DFT results

Crystal & Functional & Remark & Barrier along the proposed path, relative to the adsorbed reactant [eV] & Highest energy on the proposed pathway, relative to the vapour-phase reactant [eV] \\
\hline
the reaction SiHI3* → SiHI2* + I* on Co/Si-terminated CoSi2(110) & rev-vdW-DF2 & this method missed its lab check; an earlier saddle may be higher; it probably has a faster way to split; no saddle, and the path may rise further & 0.17 & -0.93 \\